Simulation summary

InAl₃B₂As₆ in P1, triclinic, silicon at the boron position (site 1 of 2), 1-in-4 replacement / HSE / calculated ε(lowest unoccupied) − ε(highest occupied): 0.000 eV
Hf₃TiBi₄ in Pmmn, orthorhombic, neutral hafnium vacancy (next to 5 Bi, 3 Hf and 1 Ti), supercell size: 32 atoms, reference: pure elements / MACE-MPA-0 (machine-learned potential) (remark: doubtful: it includes the strain energy of another functional's geometry) / energy of formation: 1.9 eV
ScBiSe (110) surface in P4/nmm, tetragonal, 8.1 Å slab / HSE / calculated band-gap energy: 0.0 eV
Ta₇Mo in R-3m, rhombohedral, neutral tantalum vacancy (next to 3 Mo and 11 Ta), calculated in a cell of 32 atoms / r²SCAN (remark: doubtful: the result may have an error that comes from the set-up or the analysis) / average outward relaxation of the first-neighbor shell around the defect: -0.032 Å
La₃MoW₂N₆ in C2/m, monoclinic / GGA-PBEsol (remark: doubtful: it relaxed to a cell whose proportions differ from the given one's by over 8%) / aggregate compressional wave velocity VP: 6.220 km/s / polycrystalline transverse sound velocity: 3.639 km/s / Debye temperature (elastic): 498.4 K
RuCo₂Ag in P3m1, trigonal / r²SCAN / D(E) averaged from about 0.4 eV below to about 0.4 eV above EF: 0.844 states/eV per atom / spin polarization ratio near the Fermi energy: -26.10 % / largest atomic spin magnetic moment: 1.916 μB
PbGeSi₃ in Imm2, orthorhombic / PET-MAD-S 1.6 (machine-learned potential) / atomic volume: 24 Å^3/atom
Sc₃MoN₄ in P2/c, monoclinic / PET-OMAD-S (machine-learned potential) / lowest Γ-point phonon frequency excluding acoustic modes (imaginary reported as negative): 140.2 1/cm
CdZn₄Se₄Te (11-20) surface in R3m, rhombohedral, 8.2 Å slab / SOGGA (remark: doubtful: it includes the strain energy of another functional's geometry) / surface energy γ: 0.3 J m-2
Ta₄GaB (110) surface in P4/mcc, tetragonal, 8.5 Å slab / GGA-PBEsol / surface energy γ: 3.0 J m-2
Hg₂Zn₄S₂Te₃Se in Cm, monoclinic / HSE / calculated band-gap energy: 0.6 eV
GaAl₃P₄ in Pmm2, orthorhombic, mercury at the aluminum position (site 1 of 2), 1-in-12 replacement / HSE (remark: doubtful: it includes the strain energy of another functional's geometry) / substitutional energy: 3.0 eV
Al2TaNbO8 in Cm / DD-r²SCANH / calculated largest energy gap near the Fermi level: 6.464 eV / calculated ε(lowest unoccupied) − ε(highest occupied): 6.464 eV
Zn2Si2As3Sb in C2, Se substituting for Sb, 1 in 4 / MS0 (remark: doubtful: it includes the strain energy of another functional's geometry) / substitutional energy: 0.2 eV
VCdI₄ in C2/m, monoclinic, atomically thin sheet, 2-layer stack / HSE12s / magnetic moment: 0.5 μB/atom
Pd₃Cu₂ in C2/m, monoclinic / GGA-PBEsol / atomic volume: 13 Å^3/atom
1T-phase tungsten diselenide / rSCAN / D(E) averaged from about 0.4 eV below to about 0.4 eV above EF: 0.450 states/eV per atom
Mg5Y in P4/mmm / HSE / calculated band-gap energy: 0.0 eV
Ti4TaN4 in I4/m / GGA-PBEsol / lowest Γ-point phonon frequency excluding acoustic modes (imaginary reported as negative): 169.6 1/cm
YCuSTe (100) surface in P2₁/c, monoclinic, 12.4 Å slab / r²SCAN+rVV10 / surface energy γ: 1.0 J m-2
AuAg₅ in Pm, monoclinic / GGA-PBEsol / atomic volume: 17 Å^3/atom
Nb₆Mo₅Co (001) surface in Immm, orthorhombic, 20.2 Å slab / HSE / calculated band-gap energy: 0.0 eV
In₄SnTe₅ in I4/mmm, tetragonal / r²SCAN+SOC / D(E) averaged from about 0.2 eV below to about 0.2 eV above EF: 0.482 states/eV per atom
Sr₅CaZn₆ (100) surface in Cmmm, orthorhombic, 8.0 Å slab / r²SCAN / surface energy γ: 0.6 J m-2